When Ba2Fe3CuGa10 in Cm is calculated with DFT-HSE06 (remark: doubtful), the formation energy referenced to the Immm phases of BaFe2Ga5 and BaCu2Ga5 is -2.758 meV atom⁻¹.
When a neutral Ru vacancy in LaFeRuGe2 in I-4m2 (25-atom cell) is calculated with DFT-PBEsol, the near-Fermi-level density of states (DOS, window half-width ≈ 0.4 eV) is 0.814 states/eV per atom, the electron spin polarization in an energy window around EF is -17.47 %, the total magnetization of the cell is 2.015 Bohr magnetons and the largest single-site spin moment (m_max) is 0.667 Bohr magnetons.
When CaZn3Al(100) surface in #107 (d_slab = 6.2 Å) is calculated with DFT-r2SCAN, the mean nearest-neighbor separation is 2.627 angstrom, the extent of the slab's atomic coordinates along the surface normal is 4.789 angstrom and the shortest interatomic distance is 2.431 angstrom.
We ran DFT-r2SCAN on iridium-site indium (In_Ir) (site 1 of 3) in La2Ir4NiGe3 in #115 (1 out of 12) and found that its substitutional energy is 1.94 eV.